Simulation summary

Crystal, Case, Method, Remark, Initial-state ⟨E_B(defect) − E_B(no defect)⟩ for the O 1s level of the same atoms [eV]
amorphous form of Ga2O3, "13 O atoms (those within 4 Å of the defect) at an O vacancy holding one H (charge +1; as H on metal; the missing O was bonded to 3 Ga; nearest metals Ga at 1.6 Å, Ga at 2.8 Å, Ga at 3.0 Å, Ga at 3.1 Å and Ga at 3.3 Å)", DFT (r2SCAN), "not checked against measurements; a learned potential made the glass; without the cell's charged background, about 0.2 eV higher per unit of positive charge", 0.16
a-In-Zn-O (cation ratio In:Zn = 5:1), "9 O atoms (those within 4 Å of the defect) at an O vacancy (charge +2; the missing O was bonded to 3 In; nearest metals In at 2.3 Å, In at 2.5 Å, In at 2.8 Å, In at 3.2 Å and In at 3.2 Å)", DFT (r2SCAN), "not checked against measurements; a learned potential made the glass; without the cell's charged background, about 0.2 eV higher per unit of positive charge", 0.28
amorphous In-Ga-Zn oxide (In:Ga:Zn = 2:1:3), "11 non-hydroxyl O atoms (those within 4 Å of the defect) at interstitial H (charge -1; as a hydroxyl; nearest metals Zn at 2.4 Å, Ga at 2.4 Å, Zn at 2.4 Å, Zn at 2.7 Å and Ga at 3.1 Å)", DFT (r2SCAN), "not checked against measurements; a learned potential made the glass; it may ionize in a larger cell; metals trap two of the electrons, and in HSE06 such forms are almost never as stable as charge +1; without the cell's charged background, about 0.2 eV higher per unit of positive charge", 0.04
a-InGaZnO (In:Ga:Zn = 2:3:1), "12 O atoms (those within 4 Å of the defect) at an O vacancy (charge +2; the missing O was bonded to 1 In, 1 Ga and 1 Zn; nearest metals Zn at 2.3 Å, In at 2.4 Å, Ga at 2.6 Å, In at 3.0 Å and In at 3.2 Å)", DFT (r2SCAN), "not checked against measurements; a learned potential made the glass; includes a lasting rearrangement of the glass; without the cell's charged background, about 0.2 eV higher per unit of positive charge", 0.09